Relaxed structures from a DFT study of RhCp(CO)2 adsorbed on Rh(211) precovered with 11.2 H per nm²

They can include metastable forms and reference structures, such as a clean host or a free molecule. Learned potentials proposed many of the starting structures, and made any amorphous part.

A slab (C7H25O2Rh121), relaxed in rev-vdW-DF2 with the first 60 atoms held:
155
Lattice="13.4753 0 0 -2.6951 13.2031 0 0 0 25" pbc="T T F"
Rh 6.738 0 6
Rh -0.27 1.32 6
Rh 6.199 2.641 6
Rh -0.808 3.961 6
Rh 5.66 5.281 6
Rh -1.347 6.601 6
Rh 5.121 7.922 6
Rh -1.887 9.242 6
Rh 4.582 10.562 6
Rh -2.426 11.883 6
Rh 2.156 0.44 6.778
Rh 8.624 1.76 6.778
Rh 1.617 3.081 6.778
Rh 8.085 4.401 6.778
Rh 1.078 5.721 6.778
Rh 7.546 7.042 6.778
Rh 0.539 8.362 6.778
Rh 7.007 9.682 6.778
Rh 0 11.002 6.778
Rh 6.468 12.323 6.778
Rh 11.05 0.88 7.556
Rh 4.043 2.2 7.556
Rh 10.511 3.521 7.556
Rh 3.504 4.841 7.556
Rh 9.972 6.161 7.556
Rh 2.965 7.482 7.556
Rh 9.433 8.802 7.556
Rh 2.426 10.122 7.556
Rh 8.894 11.443 7.556
Rh 1.887 12.763 7.556
Rh 0 0 8.334
Rh 6.468 1.32 8.334
Rh -0.539 2.641 8.334
Rh 5.929 3.961 8.334
Rh -1.078 5.281 8.334
Rh 5.39 6.601 8.334
Rh -1.617 7.922 8.334
Rh 4.851 9.242 8.334
Rh -2.156 10.562 8.334
Rh 4.312 11.883 8.334
Rh 8.894 0.44 9.112
Rh 1.887 1.76 9.112
Rh 8.355 3.081 9.112
Rh 1.347 4.401 9.112
Rh 7.816 5.721 9.112
Rh 0.808 7.042 9.112
Rh 7.277 8.362 9.112
Rh 0.27 9.682 9.112
Rh 6.738 11.002 9.112
Rh -0.269 12.323 9.112
Rh 4.312 0.88 9.89
Rh 10.78 2.2 9.89
Rh 3.773 3.521 9.89
Rh 10.241 4.841 9.89
Rh 3.234 6.161 9.89
Rh 9.702 7.482 9.89
Rh 2.695 8.802 9.89
Rh 9.163 10.122 9.89
Rh 2.156 11.443 9.89
Rh 8.624 12.763 9.89
Rh 13.194 1.325 10.638
Rh 12.655 3.963 10.64
Rh 5.651 5.282 10.641
Rh 12.118 6.595 10.634
Rh 5.108 7.92 10.646
Rh 11.579 9.235 10.647
Rh 11.041 11.88 10.645
Rh 4.028 13.201 10.645
Rh 6.175 2.639 10.653
Rh 4.569 10.564 10.651
Rh 2.139 0.424 11.432
Rh 8.603 1.754 11.417
Rh 1.6 3.073 11.419
Rh 8.063 4.391 11.415
Rh 1.056 5.715 11.414
Rh 7.523 7.044 11.417
Rh 0.514 8.361 11.419
Rh 6.99 9.68 11.417
Rh -0.017 11.006 11.435
Rh 6.452 12.317 11.413
Rh 11.063 0.884 12.184
Rh 4.03 2.184 12.211
Rh 10.505 3.515 12.185
Rh 3.509 4.842 12.177
Rh 9.971 6.165 12.177
Rh 2.97 7.483 12.181
Rh 9.429 8.805 12.198
Rh 2.43 10.133 12.208
Rh 8.893 11.434 12.195
Rh 1.869 12.755 12.207
Rh 13.46 0.012 12.97
Rh 6.451 1.307 13.013
Rh 12.923 2.614 13.01
Rh 5.91 3.97 13.016
Rh 12.369 5.296 13.007
Rh 5.366 6.585 13.016
Rh 11.845 7.885 13.013
Rh 4.825 9.242 13.001
Rh 11.297 10.564 12.989
Rh 4.298 11.902 13.037
Rh 8.915 0.446 13.74
Rh 1.851 1.744 13.714
Rh 7.792 5.72 13.742
Rh 0.756 7.02 13.749
Rh 0.262 9.672 13.736
Rh 8.33 3.075 13.791
Rh 1.3 4.394 13.778
Rh 7.252 8.351 13.803
Rh 6.706 11.001 13.798
Rh -0.32 12.319 13.864
H 3.209 13.088 14.125
H 6.607 2.738 14.194
H -0.42 4.023 14.196
H -1.47 9.277 14.163
H 5.919 9.459 14.446
Rh 10.785 2.219 14.459
Rh 3.751 3.554 14.455
Rh 10.236 4.859 14.466
Rh 3.236 6.16 14.471
H 6.452 6.812 14.455
Rh 9.697 7.439 14.462
Rh 2.704 8.758 14.456
H 5.448 12.105 14.466
Rh 8.62 12.841 14.543
Rh 4.27 0.883 14.584
Rh 9.171 10.091 14.613
Rh 2.122 11.419 14.568
H 1.969 3.157 14.922
H 8.449 4.485 14.949
H 1.423 5.789 14.936
H 0.907 8.419 14.919
H 9.012 1.824 14.955
H 8.386 8.587 15.217
H 3.231 10.224 15.223
H 7.846 11.256 15.182
H 4.707 2.41 15.328
H 4.143 4.971 15.408
H 10.626 6.272 15.413
H 3.623 7.604 15.406
Rh 11.007 11.923 15.353
H 11.028 3.658 15.456
C -0.238 12.327 16.05
C 12.468 0.094 16.11
C 10.318 10.254 16.241
C 3.075 0.449 16.34
C 0.835 11.329 16.326
H 2.474 1.31 16.637
H 0.606 10.301 16.605
C 4.444 0.251 16.702
C 2.029 12.024 16.695
H -1.173 12.14 16.701
O 12.468 0.811 17.047
H 5.071 0.974 17.222
O 10.551 9.688 17.247
H 2.881 11.584 17.212

A slab (C7H25O2Rh121), relaxed in rev-vdW-DF2 with the first 60 atoms held:
155
Lattice="13.4753 0 0 -2.6951 13.2031 0 0 0 25" pbc="T T F"
Rh 6.738 0 6
Rh -0.27 1.32 6
Rh 6.199 2.641 6
Rh -0.808 3.961 6
Rh 5.66 5.281 6
Rh -1.347 6.601 6
Rh 5.121 7.922 6
Rh -1.887 9.242 6
Rh 4.582 10.562 6
Rh -2.426 11.883 6
Rh 2.156 0.44 6.778
Rh 8.624 1.76 6.778
Rh 1.617 3.081 6.778
Rh 8.085 4.401 6.778
Rh 1.078 5.721 6.778
Rh 7.546 7.042 6.778
Rh 0.539 8.362 6.778
Rh 7.007 9.682 6.778
Rh 0 11.002 6.778
Rh 6.468 12.323 6.778
Rh 11.05 0.88 7.556
Rh 4.043 2.2 7.556
Rh 10.511 3.521 7.556
Rh 3.504 4.841 7.556
Rh 9.972 6.161 7.556
Rh 2.965 7.482 7.556
Rh 9.433 8.802 7.556
Rh 2.426 10.122 7.556
Rh 8.894 11.443 7.556
Rh 1.887 12.763 7.556
Rh 0 0 8.334
Rh 6.468 1.32 8.334
Rh -0.539 2.641 8.334
Rh 5.929 3.961 8.334
Rh -1.078 5.281 8.334
Rh 5.39 6.601 8.334
Rh -1.617 7.922 8.334
Rh 4.851 9.242 8.334
Rh -2.156 10.562 8.334
Rh 4.312 11.883 8.334
Rh 8.894 0.44 9.112
Rh 1.887 1.76 9.112
Rh 8.355 3.081 9.112
Rh 1.347 4.401 9.112
Rh 7.816 5.721 9.112
Rh 0.808 7.042 9.112
Rh 7.277 8.362 9.112
Rh 0.27 9.682 9.112
Rh 6.738 11.002 9.112
Rh -0.269 12.323 9.112
Rh 4.312 0.88 9.89
Rh 10.78 2.2 9.89
Rh 3.773 3.521 9.89
Rh 10.241 4.841 9.89
Rh 3.234 6.161 9.89
Rh 9.702 7.482 9.89
Rh 2.695 8.802 9.89
Rh 9.163 10.122 9.89
Rh 2.156 11.443 9.89
Rh 8.624 12.763 9.89
Rh 13.193 1.323 10.644
Rh 6.183 2.638 10.649
Rh 12.654 3.962 10.636
Rh 5.65 5.281 10.636
Rh 12.115 6.597 10.638
Rh 5.111 7.922 10.637
Rh 11.579 9.239 10.646
Rh 4.568 10.562 10.647
Rh 11.041 11.881 10.643
Rh 4.028 13.199 10.647
Rh 2.139 0.425 11.441
Rh 8.605 1.747 11.407
Rh 1.602 3.075 11.421
Rh 8.062 4.391 11.404
Rh 1.046 5.715 11.426
Rh 7.522 7.047 11.412
Rh 0.513 8.359 11.425
Rh 6.99 9.68 11.418
Rh -0.018 11.01 11.438
Rh 6.453 12.316 11.413
Rh 11.047 0.88 12.193
Rh 4.042 2.181 12.202
Rh 10.506 3.513 12.182
Rh 3.51 4.841 12.171
Rh 9.962 6.163 12.178
Rh 2.971 7.485 12.174
Rh 9.429 8.803 12.203
Rh 2.43 10.138 12.201
Rh 8.888 11.434 12.199
Rh 1.886 12.762 12.217
Rh 6.448 1.296 13.009
Rh 12.907 2.639 13.019
Rh 5.92 3.969 13.017
Rh 12.352 5.273 13.025
Rh 5.367 6.582 13.01
Rh 11.822 7.913 13.027
Rh 4.826 9.238 12.996
Rh 11.298 10.572 12.988
Rh 4.287 11.905 13.016
Rh 10.755 13.189 12.983
Rh 8.879 0.435 13.745
Rh 1.884 1.756 13.742
Rh 8.332 3.086 13.746
Rh 7.795 5.693 13.718
Rh 0.271 9.687 13.742
Rh 1.326 4.402 13.791
Rh 0.791 7.032 13.792
Rh 7.241 8.347 13.806
Rh 6.683 11 13.798
Rh -0.301 12.319 13.882
H 0.126 1.427 14.158
H 6.612 2.736 14.182
H -0.419 4.031 14.199
H -0.954 6.689 14.201
H -1.474 9.308 14.162
H 6.458 6.8 14.44
H 5.914 9.449 14.448
Rh 4.281 0.883 14.546
Rh 10.743 2.214 14.466
Rh 3.775 3.561 14.451
Rh 10.157 4.833 14.463
Rh 3.255 6.165 14.468
Rh 9.655 7.414 14.468
Rh 2.719 8.769 14.451
Rh 2.132 11.428 14.533
H 5.384 12.124 14.466
Rh 9.163 10.079 14.611
Rh 8.598 12.822 14.558
H 1.999 3.164 14.94
H 0.925 8.43 14.937
H 9.004 1.835 14.955
H 1.446 5.797 14.958
H 8.375 8.576 15.227
H 3.268 10.249 15.177
H 7.829 11.247 15.183
H 4.738 2.401 15.296
H 4.198 4.984 15.384
H 3.654 7.616 15.389
Rh 11.004 11.901 15.366
H 10.904 3.638 15.5
H 10.358 6.191 15.538
C -0.183 12.337 16.071
C 10.34 10.214 16.221
C 9.707 13.19 16.179
C 3.141 0.456 16.341
C 0.892 11.34 16.327
H 2.552 1.322 16.644
H 0.669 10.312 16.61
C 4.521 0.256 16.667
C 2.1 12.033 16.661
H -1.122 12.154 16.705
O 12.364 0.643 17.157
H 5.164 0.982 17.161
O 10.602 9.628 17.209
H 2.964 11.59 17.153

A slab (C7H25O2Rh121), relaxed in rev-vdW-DF2 with the first 60 atoms held:
155
Lattice="13.4753 0 0 -2.6951 13.2031 0 0 0 25" pbc="T T F"
Rh 6.738 0 6
Rh -0.27 1.32 6
Rh 6.199 2.641 6
Rh -0.808 3.961 6
Rh 5.66 5.281 6
Rh -1.347 6.601 6
Rh 5.121 7.922 6
Rh -1.887 9.242 6
Rh 4.582 10.562 6
Rh -2.426 11.883 6
Rh 2.156 0.44 6.778
Rh 8.624 1.76 6.778
Rh 1.617 3.081 6.778
Rh 8.085 4.401 6.778
Rh 1.078 5.721 6.778
Rh 7.546 7.042 6.778
Rh 0.539 8.362 6.778
Rh 7.007 9.682 6.778
Rh 0 11.002 6.778
Rh 6.468 12.323 6.778
Rh 11.05 0.88 7.556
Rh 4.043 2.2 7.556
Rh 10.511 3.521 7.556
Rh 3.504 4.841 7.556
Rh 9.972 6.161 7.556
Rh 2.965 7.482 7.556
Rh 9.433 8.802 7.556
Rh 2.426 10.122 7.556
Rh 8.894 11.443 7.556
Rh 1.887 12.763 7.556
Rh 0 0 8.334
Rh 6.468 1.32 8.334
Rh -0.539 2.641 8.334
Rh 5.929 3.961 8.334
Rh -1.078 5.281 8.334
Rh 5.39 6.601 8.334
Rh -1.617 7.922 8.334
Rh 4.851 9.242 8.334
Rh -2.156 10.562 8.334
Rh 4.312 11.883 8.334
Rh 8.894 0.44 9.112
Rh 1.887 1.76 9.112
Rh 8.355 3.081 9.112
Rh 1.347 4.401 9.112
Rh 7.816 5.721 9.112
Rh 0.808 7.042 9.112
Rh 7.277 8.362 9.112
Rh 0.27 9.682 9.112
Rh 6.738 11.002 9.112
Rh -0.269 12.323 9.112
Rh 4.312 0.88 9.89
Rh 10.78 2.2 9.89
Rh 3.773 3.521 9.89
Rh 10.241 4.841 9.89
Rh 3.234 6.161 9.89
Rh 9.702 7.482 9.89
Rh 2.695 8.802 9.89
Rh 9.163 10.122 9.89
Rh 2.156 11.443 9.89
Rh 8.624 12.763 9.89
Rh 13.194 1.324 10.644
Rh 12.654 3.964 10.638
Rh 5.65 5.281 10.643
Rh 12.118 6.596 10.629
Rh 5.107 7.92 10.639
Rh 11.577 9.237 10.649
Rh 4.569 10.563 10.648
Rh 11.041 11.881 10.644
Rh 4.029 13.201 10.647
Rh 6.184 2.638 10.651
Rh 2.139 0.423 11.442
Rh 8.605 1.754 11.417
Rh 1.602 3.073 11.421
Rh 8.062 4.392 11.42
Rh 1.055 5.715 11.413
Rh 7.522 7.041 11.415
Rh 0.514 8.362 11.416
Rh 6.989 9.68 11.414
Rh -0.018 11.011 11.438
Rh 6.453 12.316 11.412
Rh 11.047 0.88 12.19
Rh 4.043 2.184 12.208
Rh 10.503 3.512 12.186
Rh 3.501 4.838 12.176
Rh 9.973 6.164 12.174
Rh 2.971 7.482 12.178
Rh 9.43 8.802 12.197
Rh 2.431 10.138 12.204
Rh 8.888 11.432 12.199
Rh 1.886 12.762 12.218
Rh 6.446 1.293 13.004
Rh 12.9 2.643 13.02
Rh 5.905 3.953 13.041
Rh 12.367 5.306 13
Rh 5.373 6.612 13.011
Rh 11.847 7.889 13.006
Rh 4.829 9.232 13.007
Rh 11.297 10.565 12.991
Rh 4.286 11.901 13.014
Rh 10.755 13.188 12.985
Rh 8.887 0.427 13.745
Rh 1.875 1.755 13.74
Rh 7.809 5.742 13.747
Rh 0.757 7.028 13.747
Rh 0.263 9.67 13.736
Rh 8.333 3.057 13.792
Rh 1.299 4.414 13.781
Rh 7.259 8.345 13.762
Rh 6.68 10.994 13.799
Rh -0.304 12.312 13.882
H 0.12 1.434 14.16
H 6.613 2.695 14.194
H -0.436 4.068 14.194
H 6.072 5.407 14.192
H -1.47 9.278 14.16
H 5.918 9.428 14.445
Rh 4.275 0.881 14.547
Rh 10.761 2.199 14.469
Rh 3.737 3.555 14.461
Rh 10.24 4.851 14.467
Rh 3.235 6.165 14.472
Rh 9.684 7.434 14.463
Rh 2.707 8.761 14.451
Rh 2.129 11.423 14.53
H 5.381 12.117 14.465
Rh 9.159 10.078 14.615
Rh 8.599 12.815 14.559
H 1.977 3.164 14.938
H 8.466 4.497 14.938
H 1.43 5.804 14.941
H 0.904 8.422 14.919
H 8.997 1.809 14.966
H 8.371 8.566 15.21
H 3.253 10.237 15.18
H 7.825 11.246 15.186
H 4.709 2.403 15.305
H 10.617 6.267 15.414
H 3.634 7.609 15.399
Rh 11.004 11.891 15.367
H 11.023 3.638 15.459
H 4.052 4.958 15.464
C -0.18 12.326 16.072
C 10.322 10.216 16.235
C 9.71 13.181 16.179
C 3.14 0.448 16.341
C 0.899 11.332 16.326
H 2.549 1.311 16.646
H 0.679 10.304 16.61
C 4.522 0.251 16.665
C 2.105 12.03 16.658
H -1.117 12.139 16.705
H 2.973 11.59 17.147
O 12.365 0.636 17.157
H 5.164 0.98 17.158
O 10.563 9.641 17.233

A slab (C7H25O2Rh121), relaxed in rev-vdW-DF2 with the first 60 atoms held:
155
Lattice="13.4753 0 0 -2.6951 13.2031 0 0 0 25" pbc="T T F"
Rh 6.738 0 6
Rh -0.27 1.32 6
Rh 6.199 2.641 6
Rh -0.808 3.961 6
Rh 5.66 5.281 6
Rh -1.347 6.601 6
Rh 5.121 7.922 6
Rh -1.887 9.242 6
Rh 4.582 10.562 6
Rh -2.426 11.883 6
Rh 2.156 0.44 6.778
Rh 8.624 1.76 6.778
Rh 1.617 3.081 6.778
Rh 8.085 4.401 6.778
Rh 1.078 5.721 6.778
Rh 7.546 7.042 6.778
Rh 0.539 8.362 6.778
Rh 7.007 9.682 6.778
Rh 0 11.002 6.778
Rh 6.468 12.323 6.778
Rh 11.05 0.88 7.556
Rh 4.043 2.2 7.556
Rh 10.511 3.521 7.556
Rh 3.504 4.841 7.556
Rh 9.972 6.161 7.556
Rh 2.965 7.482 7.556
Rh 9.433 8.802 7.556
Rh 2.426 10.122 7.556
Rh 8.894 11.443 7.556
Rh 1.887 12.763 7.556
Rh 0 0 8.334
Rh 6.468 1.32 8.334
Rh -0.539 2.641 8.334
Rh 5.929 3.961 8.334
Rh -1.078 5.281 8.334
Rh 5.39 6.601 8.334
Rh -1.617 7.922 8.334
Rh 4.851 9.242 8.334
Rh -2.156 10.562 8.334
Rh 4.312 11.883 8.334
Rh 8.894 0.44 9.112
Rh 1.887 1.76 9.112
Rh 8.355 3.081 9.112
Rh 1.347 4.401 9.112
Rh 7.816 5.721 9.112
Rh 0.808 7.042 9.112
Rh 7.277 8.362 9.112
Rh 0.27 9.682 9.112
Rh 6.738 11.002 9.112
Rh -0.269 12.323 9.112
Rh 4.312 0.88 9.89
Rh 10.78 2.2 9.89
Rh 3.773 3.521 9.89
Rh 10.241 4.841 9.89
Rh 3.234 6.161 9.89
Rh 9.702 7.482 9.89
Rh 2.695 8.802 9.89
Rh 9.163 10.122 9.89
Rh 2.156 11.443 9.89
Rh 8.624 12.763 9.89
Rh 13.195 1.314 10.645
Rh 6.192 2.643 10.632
Rh 12.652 3.973 10.629
Rh 5.645 5.283 10.643
Rh 12.117 6.598 10.646
Rh 5.107 7.923 10.649
Rh 11.576 9.241 10.648
Rh 4.571 10.561 10.648
Rh 11.037 11.881 10.644
Rh 4.026 13.201 10.647
Rh 2.138 0.44 11.414
Rh 8.598 1.748 11.407
Rh 1.591 3.071 11.418
Rh 8.05 4.4 11.419
Rh 1.059 5.707 11.43
Rh 7.51 7.041 11.437
Rh 0.513 8.351 11.426
Rh 6.988 9.684 11.425
Rh -0.021 10.99 11.413
Rh 6.451 12.321 11.423
Rh 11.049 0.874 12.21
Rh 4.042 2.195 12.183
Rh 10.492 3.513 12.198
Rh 3.471 4.831 12.191
Rh 9.957 6.16 12.191
Rh 2.956 7.477 12.191
Rh 9.422 8.809 12.186
Rh 2.425 10.117 12.194
Rh 8.901 11.464 12.214
Rh 1.888 12.756 12.185
Rh 12.888 2.637 12.899
Rh 0.019 0.006 13.005
Rh 6.452 1.356 13.021
Rh 5.892 3.936 13.011
Rh 12.377 5.242 13.002
Rh 5.329 6.584 13.044
Rh 11.819 7.908 13.037
Rh 4.82 9.246 13.036
Rh 11.3 10.59 13.015
Rh 4.289 11.894 13.043
Rh 8.901 0.49 13.736
Rh 8.324 3.072 13.709
Rh -0.293 12.319 13.708
Rh 7.774 5.707 13.789
Rh 0.793 6.981 13.756
Rh 7.254 8.373 13.794
Rh 0.23 9.674 13.786
Rh 6.748 11.027 13.781
Rh 1.929 1.692 13.857
Rh 1.249 4.317 13.897
H 7.154 0.122 14.187
H 6.051 5.337 14.206
H -0.956 6.629 14.185
H 5.505 8.007 14.199
H -1.505 9.343 14.198
H 4.992 10.672 14.2
Rh 4.344 0.874 14.473
Rh 3.752 3.502 14.466
Rh 10.219 4.861 14.457
Rh 3.14 6.111 14.482
Rh 9.68 7.494 14.49
Rh 2.662 8.765 14.489
Rh 9.192 10.129 14.481
Rh 2.138 11.432 14.489
Rh 10.724 2.275 14.568
Rh 8.739 12.867 14.602
H 8.445 4.45 14.937
H 0.919 8.411 14.949
H 0.368 11.086 14.945
H 6.926 12.404 14.867
H 7.902 7.112 14.96
H 7.396 9.793 14.958
H 9.699 11.57 15.321
Rh -0.223 2.049 15.367
H 4.709 2.342 15.383
H 3.923 4.912 15.509
H 10.483 6.284 15.468
H 3.431 7.527 15.482
H 9.994 8.914 15.477
H 2.917 10.205 15.48
H 2.418 12.842 15.486
C 0.501 4.007 15.7
C 1.558 1.246 15.796
H 9.056 1.232 16.51
C 10.136 1.391 16.476
C 11.111 0.289 16.629
O 2.099 0.734 16.71
O 0.439 4.659 16.681
C 10.785 2.627 16.779
H 10.272 3.559 17.02
C 12.358 0.926 17.096
H 8.103 12.55 17.092
C 12.151 2.327 17.231
H 13.154 0.365 17.584
H 12.73 2.996 17.863

A slab (C7H25O2Rh121), relaxed in rev-vdW-DF2 with the first 60 atoms held:
155
Lattice="13.4753 0 0 -2.6951 13.2031 0 0 0 25" pbc="T T F"
Rh 6.738 0 6
Rh -0.27 1.32 6
Rh 6.199 2.641 6
Rh -0.808 3.961 6
Rh 5.66 5.281 6
Rh -1.347 6.601 6
Rh 5.121 7.922 6
Rh -1.887 9.242 6
Rh 4.582 10.562 6
Rh -2.426 11.883 6
Rh 2.156 0.44 6.778
Rh 8.624 1.76 6.778
Rh 1.617 3.081 6.778
Rh 8.085 4.401 6.778
Rh 1.078 5.721 6.778
Rh 7.546 7.042 6.778
Rh 0.539 8.362 6.778
Rh 7.007 9.682 6.778
Rh 0 11.002 6.778
Rh 6.468 12.323 6.778
Rh 11.05 0.88 7.556
Rh 4.043 2.2 7.556
Rh 10.511 3.521 7.556
Rh 3.504 4.841 7.556
Rh 9.972 6.161 7.556
Rh 2.965 7.482 7.556
Rh 9.433 8.802 7.556
Rh 2.426 10.122 7.556
Rh 8.894 11.443 7.556
Rh 1.887 12.763 7.556
Rh 0 0 8.334
Rh 6.468 1.32 8.334
Rh -0.539 2.641 8.334
Rh 5.929 3.961 8.334
Rh -1.078 5.281 8.334
Rh 5.39 6.601 8.334
Rh -1.617 7.922 8.334
Rh 4.851 9.242 8.334
Rh -2.156 10.562 8.334
Rh 4.312 11.883 8.334
Rh 8.894 0.44 9.112
Rh 1.887 1.76 9.112
Rh 8.355 3.081 9.112
Rh 1.347 4.401 9.112
Rh 7.816 5.721 9.112
Rh 0.808 7.042 9.112
Rh 7.277 8.362 9.112
Rh 0.27 9.682 9.112
Rh 6.738 11.002 9.112
Rh -0.269 12.323 9.112
Rh 4.312 0.88 9.89
Rh 10.78 2.2 9.89
Rh 3.773 3.521 9.89
Rh 10.241 4.841 9.89
Rh 3.234 6.161 9.89
Rh 9.702 7.482 9.89
Rh 2.695 8.802 9.89
Rh 9.163 10.122 9.89
Rh 2.156 11.443 9.89
Rh 8.624 12.763 9.89
Rh 13.196 1.323 10.644
Rh 6.186 2.64 10.65
Rh 12.653 3.963 10.637
Rh 5.649 5.28 10.645
Rh 12.116 6.598 10.638
Rh 5.11 7.923 10.644
Rh 11.58 9.239 10.644
Rh 4.57 10.562 10.642
Rh 11.035 11.88 10.643
Rh 4.03 13.201 10.654
Rh 2.14 0.423 11.435
Rh 8.604 1.747 11.42
Rh 1.597 3.076 11.418
Rh 8.062 4.396 11.412
Rh 1.045 5.718 11.427
Rh 7.518 7.046 11.421
Rh 0.52 8.363 11.419
Rh 6.987 9.682 11.421
Rh -0.018 11.009 11.432
Rh 6.453 12.318 11.419
Rh 11.046 0.88 12.196
Rh 4.042 2.189 12.199
Rh 10.499 3.514 12.185
Rh 3.496 4.839 12.185
Rh 9.962 6.167 12.184
Rh 2.962 7.485 12.181
Rh 9.433 8.799 12.194
Rh 2.43 10.139 12.203
Rh 8.892 11.441 12.194
Rh 1.877 12.754 12.203
Rh 6.428 1.305 13.041
Rh 12.902 2.638 13.018
Rh 5.916 3.95 13.044
Rh 12.355 5.271 13.029
Rh 5.354 6.597 13.028
Rh 11.832 7.918 13.022
Rh 4.834 9.273 13.009
Rh 11.304 10.576 12.99
Rh 4.311 11.862 13.01
Rh 10.76 13.185 12.985
Rh 1.873 1.755 13.732
Rh 0.271 9.693 13.743
Rh 8.88 0.42 13.79
Rh 8.34 3.094 13.76
Rh 1.319 4.4 13.792
Rh 7.815 5.702 13.756
Rh 0.782 7.039 13.789
Rh 7.261 8.377 13.783
Rh 6.702 10.996 13.77
Rh -0.311 12.308 13.908
H 7.112 0.052 14.2
H 0.113 1.42 14.157
H 6.555 2.717 14.217
H -0.417 4.032 14.201
H 6.067 5.361 14.194
H -0.963 6.693 14.2
H 5.52 8.028 14.184
H -1.477 9.308 14.163
Rh 4.233 0.879 14.479
Rh 10.751 2.228 14.469
Rh 3.75 3.532 14.456
Rh 10.176 4.828 14.471
Rh 3.223 6.161 14.487
Rh 9.689 7.445 14.466
Rh 2.713 8.777 14.462
Rh 9.182 10.075 14.543
Rh 2.136 11.441 14.531
Rh 8.619 12.814 14.544
H 2.001 3.162 14.947
H 0.929 8.449 14.941
H 9.005 1.844 14.956
H 1.435 5.802 14.964
H 7.932 7.113 14.95
H 7.384 9.74 14.97
H 6.835 12.414 14.974
H 3.291 10.271 15.159
Rh 10.981 11.871 15.378
H 10.971 3.648 15.492
H 4.04 4.95 15.461
H 10.45 6.224 15.489
H 3.538 7.587 15.466
C -0.144 12.385 16.09
C 10.263 10.183 16.202
C 9.655 13.135 16.204
C 3.14 0.534 16.313
C 0.967 11.43 16.36
C 4.535 0.393 16.603
H 2.527 1.387 16.605
C 2.16 12.175 16.632
H 0.784 10.409 16.691
H -1.079 12.182 16.709
H 5.172 1.16 17.046
H 3.055 11.776 17.106
O 12.323 0.57 17.195
O 10.491 9.585 17.191
